| compound | system | theory | remark | segregation energy from its most stable site in bulk Mo (negative if bound) (mean per solute atom) [eV] |
|---|---|---|---|---|
| S at the 52.2° Σ75 (3 -4 0)/(2 -11 10) asymmetric GB in bcc Mo | most stable arrangement found, 1.34 solute atoms per nm² | r²SCAN | not checked against measurements | -3.03 |